DFT results

r2SCAN + Landauer transport predicts that manganese substituted for nickel at the (111) twin boundary in MnP-structured NiSi (with 0.88 solute atoms per square nanometre) (remark: this method missed its lab check on pure metals' clean boundaries; what a magnetic solute adds depends strongly on the functional; may not be converged) has a RA_↑ of 3.13 fΩ m² and a spin-down areal resistance of 3.36 fΩ m². PBEsol + Landauer transport predicts that Mn substituting for Co at the Σ3 (112)[1-10] symmetric tilt grain boundary in fluorite CoSi2 (2.89 solute atoms per nm²) (remark: the same calculation in r2SCAN missed its lab check on pure metals' clean boundaries; the solute changed the boundary's structure; what a magnetic solute adds depends strongly on the functional; may not be converged) has a RA_↑ of 4.19 fΩ m² and a spin-down areal resistance of 4.49 fΩ m². LDA + Landauer transport gives Mn at the Σ9 (221)[1-10] symmetric tilt grain boundary in bcc Mo (substituting for Mo, 3.36 solute atoms per nm²) (remark: the same calculation in r2SCAN missed its lab check on pure metals' clean boundaries; the functionals differ widely on the added resistance; what a magnetic solute adds depends strongly on the functional; the functionals differ on the solute's moment; may not be converged; its magnetic state is unsure) a RA_↑ of 1.49 fΩ m² and a spin-down areal resistance of 1.49 fΩ m². PBEsol + Landauer transport predicts that cobalt at a Σ5 (001) twist grain boundary in face-centered cubic iridium (solute in place of Ir, solute density per area 1.35 nm⁻²) (remark: the same calculation in r2SCAN missed its lab check on pure metals' clean boundaries; what a magnetic solute adds depends strongly on the functional; the functionals differ on the solute's moment; may not be converged) has a RA_↑ of 1.26 fΩ m² and a spin-down areal resistance of 1.22 fΩ m². PBEsol + Landauer transport predicts that the Σ7(321)[$\bar{1}$11] symmetric tilt GB of CsCl-type NiAl with Mn replacing Al (with 1.09 solute atoms per square nanometre) (remark: the same calculation in r2SCAN missed its lab check on pure metals' clean boundaries; what a magnetic solute adds depends strongly on the functional; may not be converged) has a RA_↑ of 1.38 fΩ m² and a spin-down areal resistance of 1.64 fΩ m².